DFT results

1. half-Heusler YAuPb: r²SCAN+rVV10 modulus of rigidity 40 GPa, Young's modulus (Y) 104 GPa
2. KCu4Te2S in P4/mmm: DFT (PBEsol) modulus of rigidity 15 GPa, Young's modulus (Y) 41 GPa
3. TlSc4Te7 in P-3m1: r2SCAN meta-GGA modulus of rigidity 12 GPa, Young's modulus (Y) 32 GPa
4. SrGa<sub>2</sub>N<sub>2</sub> in R-3m: r2SCAN meta-GGA modulus of rigidity 87 GPa, Young's modulus (Y) 210 GPa
5. Ti<sub>4</sub>O<sub>6</sub>NF in Cm: r²SCAN+U modulus of rigidity 89 GPa, Young's modulus (Y) 228 GPa
6. Na<sub>2</sub>InIrS<sub>4</sub> in R-3m: r2SCAN meta-GGA modulus of rigidity 40 GPa, Young's modulus (Y) 99 GPa
7. Sc<sub>2</sub>SnSe<sub>4</sub> in Pnma: r²SCAN+rVV10 modulus of rigidity 23 GPa, Young's modulus (Y) 60 GPa
8. Ni4ZnAl2Ge in I4/mmm: r2SCAN meta-GGA modulus of rigidity 61 GPa, Young's modulus (Y) 164 GPa